First-principles data

In2MnZr2S6 (space group C2/m), (010) surface, 10.9 Å film | r2SCAN meta-GGA (remark: not the ground state) | surface energy 0.8 J/m2